O vacancy near the interface of orthorhombic HfO2(100) on amorphous SiO2, 0.7 Å into the orthorhombic HfO2 from interface 1, total charge 0, reaction: among the atoms of the O vacancy + H2, a step that breaks O-Si and forms Hf-O and Hf-H | HSE06 (remark: one path at one site in one model; the start was held apart, and is no minimum; not checked against measurements) | energy of reaction (final minus initial state) -1.16 eV
normal O site near the interface of an amorphous HfO2 film on amorphous InGaZn4O7, 5.5 Å into the amorphous HfO2 from interface 2, total charge +1, reaction: among the atoms of O-H, a step that breaks O-H, O-Hf, Hf-H and Hf-O and forms Ga-O, O-Hf, O-Hf, Hf-O, Hf-O, Hf-O and O-H | HSE06 (remark: one path at one site in one model; an end point may not be fully relaxed; not checked against measurements) | energy of reaction (final minus initial state) -1.35 eV
•Si≡C_3 centre near the polar-face 4H-SiC/SiO2 interface, 0.8 Å into the 4H-SiC from interface 1, the Si face, (0001), of 4H-SiC against SiO2, total charge 0, reaction: Si-H + NH3 → Si-NH2 + H2 | r²SCAN (remark: one path at one site in one model; the bonds that change differ from those named; not checked against measurements) | energy of reaction (final minus initial state) 0.13 eV
•Ga≡N3 defect near the interface of SiO2 on polar-face Al0.25Ga0.75N, 0.6 Å into the Al0.25Ga0.75N from interface 1, the metal face, (0001), of Al0.25Ga0.75N against SiO2, total charge 0, reaction: Ga• + HCl → Ga-Cl + H | LC-ωPBE (remark: one path at one site in one model; the released atom ends up bonded, not free; an end point may not be fully relaxed; may include a change elsewhere in the stack; the path dips below its start; not checked against measurements) | energy of reaction (final minus initial state) -0.66 eV